DFT results

According to r2SCAN+rVV10, AgAlP2Se6 (space group C2) has an rms vibrational amplitude of Ag in the a direction at 298 K of 0.163 angstrom, an rms displacement u_rms of Ag along [010] at T = 298 K of 0.159 angstrom, a 298 K rms displacement ⟨u_c²⟩^(1/2) of silver atoms of 0.228 angstrom, an rms vibrational amplitude of Al in the a direction at 298 K of 0.101 angstrom, an rms displacement u_rms of Al along [010] at T = 298 K of 0.102 angstrom and a 298 K rms displacement ⟨u_c²⟩^(1/2) of aluminum atoms of 0.125 angstrom.
At the r2SCAN+rVV10 level, AgSb2F12 (space group P-1) shows an rms vibrational amplitude of F in the a direction at 298 K of 0.160 angstrom, an rms displacement u_rms of F along [010] at T = 298 K of 0.153 angstrom and a 298 K rms displacement ⟨u_c²⟩^(1/2) of fluorine atoms of 0.149 angstrom.
At the DFT (r2SCAN) level, α-quartz BeF2 (space group P3121) shows a 298 K rms displacement ⟨u_c²⟩^(1/2) of beryllium atoms of 0.100 angstrom, an rms displacement of Be perpendicular to c at 298 K of 0.105 angstrom, a 298 K rms displacement ⟨u_c²⟩^(1/2) of fluorine atoms of 0.128 angstrom and an rms displacement of F perpendicular to c at 298 K of 0.133 angstrom.
At the r2SCAN+rVV10 level, In2Te2Se (space group Cc) shows an rms vibrational amplitude of Se in the a direction at 298 K of 0.144 angstrom, an rms displacement u_rms of Se along [010] at T = 298 K of 0.148 angstrom and a 298 K rms displacement ⟨u_c²⟩^(1/2) of selenium atoms of 0.181 angstrom.
At the DFT (r2SCAN) level, Cu2CdSiTeS3 (space group Cm) shows an rms vibrational amplitude of S in the a direction at 298 K of 0.098 angstrom, an rms displacement u_rms of S along [010] at T = 298 K of 0.099 angstrom and a 298 K rms displacement ⟨u_c²⟩^(1/2) of sulfur atoms of 0.095 angstrom.
According to DFT (r2SCAN), AgV2O6 (space group P-1) has an rms vibrational amplitude of Ag in the a direction at 298 K of 0.085 angstrom, an rms displacement u_rms of Ag along [010] at T = 298 K of 0.078 angstrom, a 298 K rms displacement ⟨u_c²⟩^(1/2) of silver atoms of 0.073 angstrom, an rms vibrational amplitude of V in the a direction at 298 K of 0.065 angstrom, an rms displacement u_rms of V along [010] at T = 298 K of 0.067 angstrom and a 298 K rms displacement ⟨u_c²⟩^(1/2) of vanadium atoms of 0.069 angstrom.
According to r2SCAN+rVV10, BiSb3Te6 (space group Cm) has an rms vibrational amplitude of Bi in the a direction at 298 K of 0.135 angstrom, an rms displacement u_rms of Bi along [010] at T = 298 K of 0.107 angstrom, a 298 K rms displacement ⟨u_c²⟩^(1/2) of bismuth atoms of 0.120 angstrom, an rms vibrational amplitude of Sb in the a direction at 298 K of 0.144 angstrom, an rms displacement u_rms of Sb along [010] at T = 298 K of 0.113 angstrom and a 298 K rms displacement ⟨u_c²⟩^(1/2) of antimony atoms of 0.121 angstrom.
At the r2SCAN+U level, MnGaNbO6 (space group P42nm) shows a 298 K rms displacement ⟨u_c²⟩^(1/2) of manganese atoms of 0.050 angstrom, an rms displacement of Mn perpendicular to c at 298 K of 0.057 angstrom, a 298 K rms displacement ⟨u_c²⟩^(1/2) of gallium atoms of 0.054 angstrom, an rms displacement of Ga perpendicular to c at 298 K of 0.069 angstrom, a 298 K rms displacement ⟨u_c²⟩^(1/2) of niobium atoms of 0.054 angstrom and an rms displacement of Nb perpendicular to c at 298 K of 0.066 angstrom.
At the r2SCAN+rVV10 level, Cu2ZnSnTe3Se (space group Cm) shows an rms vibrational amplitude of Se in the a direction at 298 K of 0.104 angstrom, an rms displacement u_rms of Se along [010] at T = 298 K of 0.110 angstrom and a 298 K rms displacement ⟨u_c²⟩^(1/2) of selenium atoms of 0.103 angstrom.
According to DFT (r2SCAN), Cu2HgGeSe2S2 (space group C2) has an rms vibrational amplitude of Ge in the a direction at 298 K of 0.091 angstrom, an rms displacement u_rms of Ge along [010] at T = 298 K of 0.093 angstrom, a 298 K rms displacement ⟨u_c²⟩^(1/2) of germanium atoms of 0.093 angstrom, an rms vibrational amplitude of Se in the a direction at 298 K of 0.107 angstrom, an rms displacement u_rms of Se along [010] at T = 298 K of 0.103 angstrom and a 298 K rms displacement ⟨u_c²⟩^(1/2) of selenium atoms of 0.101 angstrom.
At the r2SCAN+rVV10 level, GaAlSe3 (space group Cc) shows an rms vibrational amplitude of Se in the a direction at 298 K of 0.103 angstrom, an rms displacement u_rms of Se along [010] at T = 298 K of 0.104 angstrom and a 298 K rms displacement ⟨u_c²⟩^(1/2) of selenium atoms of 0.108 angstrom.
According to r2SCAN+U, CoMnP2O7 (space group P1) has an rms vibrational amplitude of Co in the a direction at 298 K of 0.082 angstrom, an rms displacement u_rms of Co along [010] at T = 298 K of 0.077 angstrom, a 298 K rms displacement ⟨u_c²⟩^(1/2) of cobalt atoms of 0.074 angstrom, an rms vibrational amplitude of Mn in the a direction at 298 K of 0.106 angstrom, an rms displacement u_rms of Mn along [010] at T = 298 K of 0.083 angstrom and a 298 K rms displacement ⟨u_c²⟩^(1/2) of manganese atoms of 0.087 angstrom.